Computed values

Formula  System  Method  Remark  Separation of the closest Sm–V_O pair [Å]
free-standing ($\bar{1}$11) slab of monoclinic (P21/c) HfO$_2$ with 6 cation layers  no surface passivation, Sm incorporated on Hf sites of the second cation layer from the top, 2 per 44 Å² cell along with 1 oxygen vacancy  r2SCAN+rVV10  not checked against measurements; includes a move of the O vacancy to the surface  4.59